{"compound": "Al_Ta substitutional defect at the (11-21) twin boundary in WC-type TaN", "system": "solute on the Ta site 2.1 Å away from the interface plane, boundary area of 0.66 nm² per solute atom", "method": "r2SCAN", "remark": "not checked against measurements", "segregation energy from a substitutional site in bulk TaN (negative if bound) [eV]": -0.42}